Calculated properties

[PBE] Yb2NiSi [Amm2]: net magnetic moment μ = 0.0 μB/atom
[r2SCAN] ZrYbF6 [Fm-3m, #225]: mean atomic volume = 20 Å³ per atom
[r2SCAN] Be3Co2Si [I4/mmm, #139]: largest site-resolved magnetic moment = 0.64 μ_B, magnetization = 0.14 T, unsigned degree of spin polarisation at EF = 40 %, E(lowest non-FM order) − E(FM) = 6 meV per magnetic atom
[PBE] BaTe2 [I4/mcm, #140]: E_f = -1.2 eV per atom
[PBE] FeF4 [P-1]: E_f = -1.9 eV per atom
[r2SCAN+D4] S4Br8B2 [P1, #1]: density = 2.89 g/cm³, energy above the convex hull of competing phases = 40 meV atom⁻¹
[r2SCAN] CdPt2Ca2 [Immm, #71]: incompressibility = 81 GPa
[r2SCAN+rVV10] tetragonal BiOBr [P4/nmm]: E_exfol = 19.4 meV Å⁻²
[the learned potential PET-MAD, at its own relaxed structure and not DFT's] La2Sr2O5 [Cmcm, #63]: equilibrium volume predicted by a machine-learned interatomic potential = 17.17 Å³ per atom, E_f (MLIP energies, MLIP-relaxed geometries) = -3.340 eV per atom, energy relative to competing phases from a machine-learning potential at its own optimized geometries = 41 meV atom⁻¹
[r2SCAN] Li8O7B2 [P-1, #2]: mean atomic volume = 9 Å³ per atom
[r2SCAN] PdSr2TeO6 [P21/c, #14]: mean atomic volume = 13 Å³ per atom
[PBE] NaOCN [P213]: net magnetic moment μ = 0.0 μB/atom
[HSE06+D3] HfCdBr6 [R3, #146]: net magnetic moment μ = 0.0 μB/atom
[a switching path (energies and Berry phases in r2SCAN+rVV10)] TiMnO3-II: ideal polarisation reversal field = 11.0 MV/cm
[r2SCAN] BiMn2Sb [P63/mmc, #194]: density = 7.79 g/cm³, energy above the convex hull of competing phases = 36 meV atom⁻¹, atomization energy per atom = 2.93 eV per atom, DOS at EF = 0.22 per eV per atom
[HSE06] RbLuMgF6 [F-43m]: calculated energy band gap = 9.4 eV
[PBE] Li3Y2MnAs4 [P-3m1]: density = 4.48 g/cm³, energy above the convex hull of competing phases = 65 meV atom⁻¹, atomization energy per atom = 3.80 eV per atom, DOS at EF = 0.26 per eV per atom
[r2SCAN+D4] Mo3Te3S [R-3, #148]: net magnetic moment μ = 0.0 μB/atom
[r2SCAN] Sn3Pd2Mn [P-4m2, #115]: mean atomic volume = 21 Å³ per atom
[r2SCAN] Cr2TiH6 [Immm, #71], no spin: shear modulus = 91 GPa, modulus of elasticity = 234 GPa
[r2SCAN+rVV10] K2LiAuO2 [P4/mmm]: density = 4.55 g/cm³, atomization energy per atom = 3.40 eV per atom
[PBEsol] Cr2Li5H13 [C2/m, #12]: net magnetic moment μ = 0.0 μB/atom
[r2SCAN] NbCuGa [Amm2]: density = 8.72 g/cm³, atomization energy per atom = 4.66 eV per atom, DOS at EF = 0.36 per eV per atom
[r2SCAN] AgMgSc [P-62m, #189]: density = 4.73 g/cm³, energy above the convex hull of competing phases = 3 meV atom⁻¹, atomization energy per atom = 3.05 eV per atom, DOS at EF = 0.84 per eV per atom